First-principles data

- amorphous TiSi2O6, one Kr atom, at one cell's bottleneck, in a ring of 4 Ti, 4 Si and 8 O atoms, centred 1.81 Å from the nearest atom of the undisturbed glass, closest contact Kr to O 2.78 Å: r²SCAN+rVV10 (remark: not checked against measurements; a learned potential made the glass; bonds of the glass change) Ea for permeation (highest transition state on the easiest route through the glass vs. the free gas) 2.00 eV, overall diffusion barrier along the optimal minimum-energy path (MEP) through the glass, referenced to the lowest-energy site 2.31 eV, zero-point energy correction to the permeation barrier 0.02 eV